We ran GW (G0W0 from r2SCAN) on an Al dopant on an In site (site 1 of 7) in In7GaSe5S3 (P3m1, no. 156) (with 14.3% aluminum) and found that its calculated maximum gap around the Fermi energy is 1.637 eV and its calculated energy of the lowest unoccupied state relative to the highest occupied state is 1.637 eV.
When a Zn dopant on a Ga site (site 2 of 3) in In3Ga3AlAs7 (Cm, no. 8) (substituted fraction x = 1/9) is calculated with r2SCAN, the lattice parameter a is 18.10 Å, the unit-cell parameter b is 4.124 Å, the cell parameter along the c axis is 10.13 Å, the mean dopant–neighbour distance over the 4 closest atoms is 2.463 Å and the relative change in mean atomic volume is -0.190 %.
We ran BEEF-vdW on the (101) surface of MgMn2Rh3 (P4/mmm) (11.4 Å film) and found that its work function Φ is 4.25 eV.
When Sc5As4S (Immm, no. 71) is calculated with PBEsol, the calculated band-gap energy is 0.00 eV.
We ran r2SCAN on Eu2CN2Cl2 (100) (C2/m, no. 12) (4.7 Å slab) and found that its maximum local spin moment is 6.791 μ_B.
When an ultrathin sheet of palladium tetrafluoride (PdF4) is calculated with HISS, the electron affinity is 9.90 eV.
When a P dopant on a Pb site (site 1 of 2) in lead(II,IV) oxide (Pb3O4) (Pbam, no. 55) (substituted fraction x = 1/12) is calculated with optB88-vdW (remark: doubtful), the total spin moment per cell is 0.331 μ_B and the maximum local spin moment is 0.067 μ_B.
We ran r2SCAN on PtTaNbTe6 (Cm, no. 8) (remark: doubtful: it includes the strain energy of another functional's geometry) and found that its formation energy is -0.43 eV/atom.
When Sb12P2Se14Te7 (R3, no. 146) (two widely spaced dopants) is calculated with MACE-MPA-0 (machine-learned potential) (remark: doubtful: it includes the strain energy of another functional's geometry), the energy of the pair relative to the two isolated defects is 0.143 eV.
When FeZn3 (I4/mmm) is calculated with PBEsol, the lattice parameter a is 3.642 Å, the cell parameter along the c axis is 15.09 Å, the crystal density is 8.364 g/cm^3, the avg. NN distance rNN is 2.563 Å and the average distance d_avg from Fe to the 12 nearest atoms is 2.608 Å.
When a Cd dopant on a Ga site (8-fold site) in Sr2Pt4PdGa3 (P-4m2, no. 115) (substituted fraction x = 1/12) is calculated with r2SCAN-L, the D(E) averaged from about 0.4 eV below to about 0.4 eV above EF is 0.419 states/eV per atom.
When a neutral native Sc interstitial in Sc2NiIn (P4/mmm, no. 123) (supercell of 32 atoms) is calculated with HSE06, the D(E) averaged from about 0.4 eV below to about 0.4 eV above EF is 0.450 states/eV per atom.
When HfGaAl (001) (P4/nmm, no. 129) (14.0 Å slab) is calculated with PBEsol, the surface formation energy is 1.72 J/m2.
When Hf2Mo3Si4 (010) (P21/c, no. 14) (10.0 Å slab) is calculated with HSEsol (remark: doubtful: it includes the strain energy of another functional's geometry), the surface formation energy is 2.59 J/m2.
We ran HSE06 on BaMgPF (P4/nmm, no. 129) and found that its calculated band-gap energy is 2.46 eV.
We ran vdW-DF3-opt2 on a Nb dopant on a Ti site in ZrTiFe2 (P4/mmm, no. 123) (substituted fraction x = 1/8) and found that its substitutional energy is 0.68 eV.